DFT results

4H-SiC in P63mc, Mg on Si's site next to P on C's site, 4H polytype, charge +2, spin 3/2, on the quasi-cubic site of C and the quasi-cubic site of Si, about C3v symmetry, nucleus: C with 4 Si at 1.93 to 1.97 Å and 1 Mg at 2.36 Å, 3.15 Å from the atom with the most spin / PBEsol on HSE06 geometries / ¹³C isotropic hyperfine parameter a_iso: 7.94 MHz / dipolar part of the ¹³C hyperfine interaction, (A∥ − A_iso)/2: -0.96 MHz / spin density integrated over the atom's Voronoi cell: 0.062 electrons